Crystal, Symmetry, Case, Theory, Remark, Result
HfZrO4, P-1, "Y on Zr's site, an ordered alloy", HSE06, -, "r_min(Y–O), charge state q = +1 2.17 angstrom; distance of the Y atom from the lattice site, charge +1 0.19 angstrom; r_min(Y–O), charge state q = -1 2.17 angstrom; distance of the Y atom from the lattice site, charge -1 0.04 angstrom"
t-ZrO2, -, Y-on-Zr substitution, DD-RSH-CAM, this charge state isn't settled, "r_min(Y–O), charge state q = +1 2.16 angstrom; distance of the Y atom from the lattice site, charge +1 0.08 angstrom; r_min(Y–O), charge state q = -1 2.22 angstrom; distance of the Y atom from the lattice site, charge -1 0.00 angstrom"
zircon-type ZrSiO4, -, Y-on-Si substitution, r2SCAN, this charge state isn't settled, "r_min(Y–O), charge state q = +3 2.02 angstrom; distance of the Y atom from the lattice site, charge +3 1.57 angstrom; r_min(Y–O), charge state q = +2 2.03 angstrom; distance of the Y atom from the lattice site, charge +2 1.36 angstrom; r_min(Y–O), charge state q = 0 2.02 angstrom; distance of the Y atom from the lattice site, charge 0 0.61 angstrom"